Simulation summary

## CaPS3 (R-3), sheet, 4 layers
r2SCAN+D4 results
conduction-band effective mass: 0.62 m0